{"formula": "(0001) surface of β-Si3N4 covered by 6.0 NH2 and 6.0 NH per nm²", "case": "reaction Hf-N-H* + WF6 → Hf-N-WF5* + HF (next cycle's ligand exchange; following N-H* + HfCl4 → N-HfCl3* + HCl and then N-HfCl3* + NH3 → N-HfCl2(NH2)* + HCl and then N-HfCl2(NH2)* + NH3 → N-HfCl(NH2)2* + HCl and then N-HfCl(NH2)2* + NH3 → N-Hf(NH2)3* + HCl; the grafted Hf is bonded to one N and two NH2 of the surface), slab model with a 1.50 nm² lateral cell", "xc": "RPBE//r2SCAN+rVV10", "remark": "r2SCAN+rVV10 missed its lab check on barriers; other bonds change too", "transition-state energy relative to the separated reactants [eV]": 0.28}